the gas-phase insertion TiCl4 + GeH2 → Ti(GeH2Cl)Cl3 was studied in ωB97X-D3(BJ) (remark: the bond is only partly broken in the product), where its Hirshfeld charge on Ti in the product equals 0.30 e and its Hirshfeld charge on Ge in the product equals 0.26 e.